Computed values

amorphous SiO2 after drying, with exposed, strained Si and a free OH coverage of 1.4 per nm², methylsilane adsorbed, 1.45 nm² surface unit cell, gas-phase pressure of 10 Pa by transition-state theory on ωB97M-V//r2SCAN+rVV10 (remark: not checked against measurements; one patch of a glass that a learned potential made; the slab has a lower form) -> base-10 logarithm of the equilibrium fractional coverage of the intact adsorbate at 250 °C, without reactions -7.2
gaseous ZrMeCl3⁺, doublet, cation of: trichloro(methyl)zirconium by ωB97X-D3(BJ) -> E_ZPE 0.989 eV, lowest harmonic vibrational frequency 60 1/cm, maximum harmonic wavenumber ν̃_max 3222 1/cm
zinc blende Al0.75Sc0.25N with Ge on 6.25% of the cation sites and compensating vacancies on 2.08% of the cation sites, stress-free, one quasi-random Al32Sc12Ge3N48 cell by r2SCAN+rVV10 -> unit-cell volume per cation site 22.78 Å^3
HfCl4 adsorbed on hydroxylated wurtzite ZnO(0001), with 5.6 bridging OH per nm², coverage 0.92 per nm², intact by r2SCAN+rVV10 (remark: not checked against measurements; the slab has an unscreened polarization field; a bond of the surface opens) -> adsorption energy (negative if bound) -3.83 eV
monoclinic (P21/c) ZrO2 with Be on 3.12% of the cation sites and compensating vacancies on 1.56% of the O sites, stress-free, one quasi-random Zr31BeO63 cell by DFT-LDA -> mean static dielectric constant at fixed strain 19.1, minimum principal value of the static relative permittivity tensor at fixed strain 15.8, intermediate principal clamped static permittivity ε^S 20.2, maximum principal static dielectric constant, strain-clamped 21.3
amorphous multicomponent oxide with In, Ga and Zn cations in a mole ratio of 2:1:1, O vacancy (charge +1; the missing O was bonded to 3 In and 1 Zn; nearest metals In at 2.1 Å, Zn at 2.2 Å, In at 2.3 Å, In at 2.5 Å and Ga at 3.3 Å) by DFT (r2SCAN) (remark: not checked against measurements; a learned potential made the glass; it may ionize in a larger cell; this form is never the stable one in HSE06) -> standard deviation of the full EPR spectrum due to In, Ga and H hyperfine splittings 208.7 mT, root-mean-square width of the entire electron spin resonance spectrum arising from indium, gallium and hydrogen hyperfine interactions (neglecting the nucleus that broadens it most) 138.5 mT, spin participation ratio (as a fraction of a cell of about 170 atoms) 0.129
an isolated pair of neutral C and Cl atoms, lowest electronic state found, relative to the separate atoms by scalar-relativistic LDA (remark: not checked against measurements) -> two-body interaction energy at 0.35 Å separation 728.5 eV, two-body interaction energy at 0.4 Å separation 518.3 eV, two-body interaction energy at 0.45 Å separation 380.3 eV, two-body interaction energy at 0.5 Å separation 287.6 eV, two-body interaction energy at 0.6 Å separation 177.2 eV, two-body interaction energy at 0.7 Å separation 111.9 eV
180°-twisted (antiparallel) HfS2 bilayer whose stacking slides from AbC AcB to AbC BaC, strain: +4% biaxial, stacking order: bottom → top, anions: uppercase by optB86b-vdW (remark: not checked against measurements) -> in-plane lattice parameter a constrained to the monolayer value with the stated strain applied 3.757 angstrom, shift in the vacuum electrostatic potential step, Δ(V_above − V_below) -5.1 mV, switchable 2D sheet polarization (half the size of the change in dipole per area normal to the plane) 0.023 pC/m, monolayer (1L) 2D stiffness C11 66.3 N/m, monolayer (1L) 2D stiffness C12 6.5 N/m
surface reaction SiHCH3_ads → CH3_ads + SiH_ads over Co(0001) by RPBE//rev-vdW-DF2 (remark: not checked against measurements) -> energy change of the surface reaction, each species adsorbed on its own 0.77 eV
gold [Fm-3m, No. 225], substitutional nickel dopant by DFT (r2SCAN) -> Ω_rel (supercell size: 216 sites) -6.8 Å^3, separation between the defect atom and its nearest Au neighbour 2.85 angstrom, Bader charge of the Ni defect atom 0.39 e
elemental silicon-I, complex formed by an oxygen interstitial and a carbon interstitial, lowest-energy structure taken separately for each charge by DFT (r2SCAN) -> V_rel (q = 0) 15.3 Å^3, (dE_f/dε_∥)_min over orientations, (001) biaxial strain, tension positive, q = 0 -216 meV/%, upper bound over defect orientations of the formation energy change per unit tensile biaxial strain in the (001) plane, defect charge 0 81 meV/%, lowest slope of formation energy vs. tensile strain among defect orientations, uniaxial stress along [110], charge 0 -160 meV/%, highest slope of formation energy vs. tensile strain among defect orientations, uniaxial stress along [110], charge 0 63 meV/%
amorphous In-Ga mixed oxide with a molar In-to-Ga ratio of 3:1, O atom (bonded to 3 In and 1 Ga; 2.81 Å from the defect) at interstitial H (charge -1; as H on metal; nearest metals In at 1.9 Å, In at 2.0 Å, Ga at 3.0 Å, In at 3.1 Å and In at 3.4 Å) by DFT (r2SCAN) (remark: not checked against measurements; a learned potential made the glass; usually not the lowest form at this charge; includes a lasting rearrangement of the glass; without the cell's charged background, about 0.2 eV higher per unit of positive charge; with the core hole its sign may differ) -> initial-state O 1s binding energy relative to the average for oxygen in the defect-free film 0.43 eV, defect-induced initial-state shift in the O 1s binding energy of the same atom -0.20 eV